DFT results

Al1 Hf3 N2 (Immm) | WC | computed electronic band gap 0.00 eV
thortveitite-type Sc2Si2O7, at p = 3 GPa | DFT-HSE06 | computed electronic band gap 6.47 eV
Ba2 Cl2 Fe2 O1 Se2 (I4/mmm) | DFT-HSE06 | largest single-site spin moment (m_max) 3.599 μ_B
Co1 Ni3 Sn2 Y4 (Cm) | DFT-PBEsol | average DOS within approximately ±0.2 eV of the Fermi level 0.663 states/eV per atom
Ba2LaNbO6 (C2/m), +3% shear strain between [010] and [100] | DFT-HSE06 | computed electronic band gap 4.64 eV
Ag6 Ca1 Si2 (P4/mmm) | DFT-HSE06 | min. optical phonon freq. at Γ (imag. as negative) 76.15 cm^-1
C1 Mg1 Zn1 (F-43m) | DFT-HSE06 | cell parameter a 5.261 Å | density ρ 4.638 g/cc | average nearest-neighbor distance 2.278 Å
Ga2 In1 N2 Sb1 (P3m1), in the InAl2N2Sb lattice | MS-B86bl | average DOS within approximately ±0.2 eV of the Fermi level 0.189 states/eV per atom
Bi2 O6 Sr1 (P-31m), at p = 7.5 GPa | HSE06@PBE | computed electronic band gap 2.92 eV [observed: Bi2 O6 Sr1 (P-31m) at ambient pressure: optical gap 2.0 eV (diffuse reflectance)]
C8H10BrNO (P-1) | r2SCAN+D3(BJ)-ATM | computed min. direct gap 2.886 eV
Al3 Cu1 Rh4 (Pmmm), at p = 1.5 GPa | DFT-PBEsol | cell parameter a 2.958 Å | unit cell dimension b 4.170 Å | lattice parameter c 8.349 Å | density ρ 8.967 g/cc | average nearest-neighbor distance 2.532 Å
ordered Ga0.75Al0.25Sb0.25As0.75 (P3m1) | PET-OMat-S (machine-learned potential) | elastic modulus C44 28.03 GPa | Poisson's ratio νH in the Hill approximation 0.249 | Vickers hardness HV from an empirical formula 4.957 GPa | longitudinal sound speed in the polycrystalline material 4.529 km s⁻¹ | transverse sound velocity vt of the polycrystalline aggregate 2.618 km s⁻¹ | elastic Debye temperature θD 294.9 K